First-principles data

| Compound | Space group | Case | Theory | Remark | Result |
|---|---|---|---|---|---|
| CdO | P4₂/mnm, no. 136 | substitutional N impurity at the O site, 1 in 16 | PBE | doubtful | substitution energy E_sub 4.53 eV |
| AlCl3 | C2/m | sheet, 2 layers | LDA | - | electron affinity (EA) 2.32 eV |
| Ni₃Co₄VSi₄ | Pm, no. 6 | neutral antisite Si on the Ni sublattice (site 3 of 3), 24-atom cell | PBEsol | - | mean radial displacement of the defect's first coordination shell (positive outward) 0.004 Å; displacement d_max of the most displaced host atom 0.269 Å |
| SnNiTl₂Te₄ | I4̄2m, no. 121 | (100) surface plane, 4.2 Å film | PBEsol | - | average DOS within approximately ±0.2 eV of the Fermi level 0.878 states/eV per atom; largest on-site spin moment 0.941 μB |
| TiSiO₄ | P2₁, no. 4 | substitutional N impurity at the O site (site 3 of 4), 4.17% N | HSE03 | - | calculated width of the largest electronic gap close to E_F 2.501 eV; calculated energy gap between occupied and unoccupied states 2.079 eV; total spin magnetic moment of the cell 1 μB; largest on-site spin moment 0.543 μB |
| Al₂SrBaAs₂ | Pm, no. 6 | neutral Ba-site vacancy, 24-atom cell, from the pure elements | PBE | doubtful: it includes the strain energy of another functional's geometry | formation energy 2.24 eV |
| GaIn₂Sb₃ | Imm2, no. 44 | - | PBEsol | - | calculated band gap 0.00 eV |
| CuYOTe | P3m1, no. 156 | (112̄0) surface plane, 6.0 Å film | PBE | - | nearest-neighbor distance averaged over all atoms 2.236 Å; extent of the slab's atomic coordinates along the surface normal 5.244 Å; smallest interatomic separation 2.024 Å |
| AlGaInBN₄ | Pm, no. 6 | - | PBE | - | V/N 10.8 A^3/atom |
| CdTe | - | neutral Te interstitial, 32-atom cell, Cd-rich | PBE | - | formation energy 2.61 eV |
| BiSb₃Te₆ | - | substitutional P impurity at the Te site (site 3 of 6) in a sheet, 1 in 18 | PBEsol | doubtful | workfunction 4.52 eV |
| ZnHgCdSe₃ | Imm2, no. 44 | neutral Cd-site vacancy, 30-atom cell, from the pure elements | PET-OMat-S+D3(BJ) (machine-learned potential) | - | formation energy 2.74 eV |
| AlGa | Aem2, no. 39 | - | revPBE | - | average DOS within approximately ±0.4 eV of the Fermi level 0.210 states/eV per atom |
| Zn₃MgS₂Se₂ | Fmm2, no. 42 | - | PBEsol | - | mixing energy relative to Zn₂SSe and Mg₂SSe in the P4̄m2 structure 9.043 meV/atom |
| MoP | - | (101̄0) surface slab, about 14 Å thick, with As for the outermost P | PBEsol | - | workfunction 4.67 eV |
| O3-CrKS₂ | - | (112̄0) surface plane, 7.2 Å film | PBEsol | doubtful: the gap is so narrow that the bands may be crossed or inverted | calculated band gap 0.08 eV |